Within r²SCAN, tetragonal NiLi2P2 (P4/mbm) is found to have a R at λ = 450 nm of 37 %, a R at λ = 550 nm of 29 %, a R at λ = 633 nm of 26 % and a R at λ = 650 nm of 26 %. Within r²SCAN, hexagonal In2Pd4YLa (P-6m2) is found to have a R at λ = 450 nm of 38 %, a R at λ = 550 nm of 32 %, a R at λ = 633 nm of 60 % and a R at λ = 650 nm of 64 %. Within r²SCAN, TaMoNi6 (Pmm2) is found to have a R at λ = 450 nm of 61 %, a R at λ = 550 nm of 60 %, a R at λ = 633 nm of 60 % and a R at λ = 650 nm of 60 %. Within r²SCAN, tetragonal CuPd3La2Si4 (P-4m2) is found to have a R at λ = 450 nm of 43 %, a R at λ = 550 nm of 46 %, a R at λ = 633 nm of 50 % and a R at λ = 650 nm of 50 %. Within r²SCAN, monoclinic Sn2AuPdLa (P21/m) is found to have a R at λ = 450 nm of 46 %, a R at λ = 550 nm of 56 %, a R at λ = 633 nm of 55 % and a R at λ = 650 nm of 55 %. Within r²SCAN, trigonal ordered Hf0.5Ti1.5Al (P-3m1) is found to have a R at λ = 450 nm of 53 %, a R at λ = 550 nm of 53 %, a R at λ = 633 nm of 52 % and a R at λ = 650 nm of 52 %. orthorhombic RhNiNb (Amm2) was studied in r²SCAN, where its R at λ = 450 nm equals 57 %, its R at λ = 550 nm equals 56 %, its R at λ = 633 nm equals 58 % and its R at λ = 650 nm equals 57 %. Within r²SCAN, orthorhombic TiZrN (Pmmn) is found to have a R at λ = 450 nm of 53 %, a R at λ = 550 nm of 54 %, a R at λ = 633 nm of 56 % and a R at λ = 650 nm of 56 %.